PBE0 run on Cd2ZnTe3 (Imm2), +1.5% uniaxial deformation along [001], cell otherwise fixed finished: computed smallest direct gap = 2.281 eV
GGA-PBEsol run on ordered LiTa0.5Nb0.5O3 (R3), +2.4% [1-100] uniaxial strain finished: volume = 10.7 Å³/atom
SevenNet-l3i5 (machine-learned potential) run on GaAlO3 (R3c), -2% [0001] uniaxial strain finished: energy relative to the unstrained cell = 3.872 meV/atom, uniaxial stress, positive in tension = -6.574 GPa
r²SCAN run on BaCdAsF (P4/nmm), +1% [001] uniaxial strain finished: volume = 23.8 Å³/atom